Calculated properties

a single Ir adatom on Mo(110), with half a layer of O in threefold hollows (2×1) by r²SCAN+rVV10 (remark: the adatom is metastable, as it's lower once it enters or rearranges the surface) -> d_min(adatom–Mo) at the lowest-energy adsorption site 2.35 angstrom, vertical adatom height in the most favourable adsorption site, referenced to the clean surface's outermost atom 0.65 angstrom, Bader charge in the most favourable adsorption site -0.57 e, adatom local spin magnetic moment, magnitude, by Hirshfeld analysis at the energetically most favourable site 0.00 μB
amorphous oxide of In and Ga in the atomic ratio 1:5, O atom (of those within 4 Å) whose 1s level changes most at an O vacancy (charge +2) by HSE06 ΔSCF on r²SCAN geometries (remark: not checked against measurements; a learned potential made the glass; without the cell's charged background, about 0.2 eV higher per unit of positive charge; some sites aren't minima in HSE06; some sites include a lasting rearrangement of the glass) -> ΔEB(O 1s) relative to the O average in the defect-free film (mean of 8 sites) 0.31 eV, O 1s BE shift vs. the defect-free film's O mean (lowest of 8 sites) -0.92 eV, highest O 1s core-level shift among 8 sites, relative to the mean O 1s binding energy of the defect-free film 1.01 eV
O-deficient, Zn-doped monoclinic ZrO2 (P21/c), 3.12% of cation sites holding Zn and 1.56% of O sites empty for charge neutrality, εxx = εyy = -2% referred to the polar phase's (001) plane, this phase's own lowest-energy orientation, one SQS realization, Zr31ZnO63 by DFT (PBEsol) (remark: not checked against measurements) -> smallest pseudocubic lattice constant 4.948 angstrom, second-longest pseudocubic lattice parameter 5.146 angstrom, longest pseudocubic lattice parameter 5.373 angstrom
low-cristobalite SiO2(101) surface with 4.9 F per 100 Å², etch step (*O)3SiF + HF(g) + H2O(g) → (*O)2SiF2 + *OH + H2O(g) (HF breaking the Si-O back bond, with H2O as the proton's relay), simulation box with 1.63 nm² in-plane area by HSE06-D3(BJ)//r²SCAN+rVV10 (remark: r2SCAN+rVV10 missed its lab check on barriers; a better way to the gas may need less; a lower path may exist) -> overall activation barrier including desorption (largest uphill energy difference from any state to a later one) 1.02 eV
bare (10-10) facet of AlN, etch step *NH2 + *NH → *N + NH3(g) (NH3 forming from NH2 and a neighbouring NH; once the site has reacted with 3 HCl), periodic surface cell, 0.93 nm² in area by r²SCAN+rVV10 (remark: not checked against measurements; the initial surface may have a lower form) -> kinetic barrier 3.17 eV, backward barrier from the adsorbed product state 0.33 eV
a single Co adatom on TiN(111), with a full layer of O in the places of the next N by RPBE (remark: the same calculation in r2SCAN+rVV10 missed its lab check on barriers; an idealized termination) -> hopping diffusion barrier E_hop along the lowest-barrier direction 0.349 eV
aqueous cleavage of the Ge-Ge bond of GeH3-GeH3 (a cluster model of germanium) by HF, explicit solvation by 3 extra waters, 1 molar etchant, direct channel, not via an adduct by DLPNO-CCSD(T)/CBS//B3LYP-D4 plus ωB97M-V/SMD solvation (remark: this method missed its lab check; a structure keeps a stray imaginary mode) -> ΔG of the product complex vs. separated reactants (25 °C) 37.2 kJ/mol
complexation equilibrium [Ce(HO2)(H2O)6]²⁺ + HO2⁻ ⇌ [Ce(HO2)2(H2O)5]⁺ + H2O in water, ligand, in any protonation state: peroxide by r²SCAN-D4/SMD//B3LYP-D4 with 12 explicit outer waters (remark: the same calculation in ωB97M-V/SMD missed its lab check; the method's mean absolute error on like measurements is 1.9 log units; Ce's f orbital was held fixed, which can move it by several kJ/mol) -> log10 of the complex formation constant at 25 °C 4.6
BN in F-43m, interstitial W, in the lowest form on its migration path by DFT (PBEsol) (remark: a rival form or path lies close; not checked against measurements) -> lowest principal value of the elastic dipole tensor for q = +2, EF = E_VBM (positive = expansive) 26.4 eV, elastic dipole tensor, middle principal component, q = +2, EF at VBM, positive if the defect expands the lattice 41.9 eV, highest elastic dipole principal value for the defect with charge +2, Fermi level at the top of the valence band (expansion positive) 114.2 eV
cubic copper in Fm-3m, #225, [100] compression with full transverse and shear relaxation by DFT (r2SCAN) -> d(Cu–Cu) of the most stretched bond at a compressive strain of 7.5% 2.620 angstrom, d(Cu–Cu) of the most stretched bond at a compressive strain of 8% 2.627 angstrom, d(Cu–Cu) of the most stretched bond at a compressive strain of 8.3% 2.632 angstrom, d(Cu–Cu) of the most stretched bond at a compressive strain of 8.6% 2.637 angstrom, d(Cu–Cu) of the most stretched bond at a compressive strain of 10% 2.658 angstrom, d(Cu–Cu) of the most stretched bond at a compressive strain of 12% 2.690 angstrom
a-InGaZnO4 (cooling rate 270 K/ps), O atom (of those within 4 Å) whose 1s level changes most at an O vacancy (charge +2) by r²SCAN with half a core hole (remark: such values missed their lab check; a learned potential made the glass; some sites aren't minima in HSE06; some sites include a lasting rearrangement of the glass) -> ⟨ΔE_centroid⟩ (O K-edge XAS, same atom with defect minus without, mean over 16 sites) -0.06 eV, O K-edge XANES centroid shift vs. the same atom without the defect (min of 16 sites) -0.62 eV, O K-edge absorption centroid shift relative to the same atom without the defect, maximum over 16 sites 0.37 eV, 1σ dispersion of the change in X-ray absorption centroid position at the oxygen K edge over 16 sites 0.25 eV, O K-edge absorption centroid shift relative to the same atom without the defect, averaged over the 3 sites coordinated by 1 In and 2 Ga -0.15 eV, shift of the centroid of the O K-edge absorption (relative to the same atom without the defect, mean over the 4 sites where it's bonded to 1 In, 1 Ga and 2 Zn) -0.13 eV
first transition state in the aqueous cleavage of the Si-O bond of Si(OH)2-O in the ring Si(OH)2O(SiH2O)2 (a cluster model of strained SiO2) by HF with H3O⁺, 3 further explicit waters, etchant at 1 mol/L, its parts already together, associative path; at this point: Si-F forms and H transfer by ωB97M-V/SMD//B3LYP-D4 -> Si–O(leaving group) Wiberg bond index 0.68, charge of the central Si in Knizia's intrinsic atomic orbital scheme 1.91 e, IAO partial charge of the leaving oxygen atom -1.01 e, Wiberg bond index (WBI) for the incipient Si–F bond 0.25
Y-substituted wurtzite AlN (16.7% cation-site substitution), (0001)-oriented film at +1% biaxial strain, single Al40Y8N48 special quasirandom structure, lowest unconstrained polarization-switching path found for 48 formula units by DFT (PBEsol) (remark: not checked against measurements) -> polarization switching barrier 60.4 meV per formula unit
NH2/NH-terminated amorphous Si3N4 (4.3 NH2/nm², 4.3 NH/nm²), MoO2Cl2 adsorbed on a full inhibitor layer of butyltrihydroxysilane (bound by Si(nBu)(OH)3 + NH2* → SiC4H11O3* + NH3; 3.4 per nm²), less one molecule per cell,, in-plane cell area 1.16 nm², pressure of the gas 10 Pa by transition-state theory on rev-vdW-DF2//r²SCAN+rVV10 (remark: not checked against measurements; one patch of a glass that a learned potential made; the reference layer relaxed to a lower form; the slab has a lower form; with estimated vibrations) -> lg θeq for molecular adsorption at 400 °C, with no reactions considered -6.1
aqueous [Co(C5H8NO2)(H2O)4]⁺ ion, octahedral, quartet, ligand bound by 1 amine N and 1 carboxyl O; ligand, in any protonation state: L-prolinate by ωB97M-V/SMD//B3LYP-D4 with no outer waters -> IAO net charge q(Co) 1.40 e, intrinsic atomic orbital charge on the L-prolinate ligand -0.74 e, mean IAO partial charge on the H₂O ligands 0.08 e, most positive H atomic charge (IAO) 0.433 e, electron spin population at the cobalt centre 2.78
HfO2/SiO2/Si(001), Si atom (bonded to 3 Si at 2.35 to 2.42 Å; 0.0 Å from the defect's centre; 0.4 Å into the Si from the Si/SiO2 interface at the channel's lower face) at a Si dangling bond (backed by three Si) (charge -1; 0.4 Å into the Si from the Si/SiO2 interface at the channel's lower face) in a stack by PBEsol ΔSCF on HSE06 geometries (remark: atoms' shifts narrowly missed their lab check; one small model of the interface; the frozen core made Si's shifts 12% too large in test molecules) -> Si 2p binding energy shift with respect to the average in the interior of defect-free silicon -1.18 eV, Si 2p binding energy shift due to initial-state effects, relative to the line averaged over the silicon interior before the defect is introduced -1.13 eV, final-state contribution to the Si 2p core-level shift relative to the mean line inside defect-free Si -0.05 eV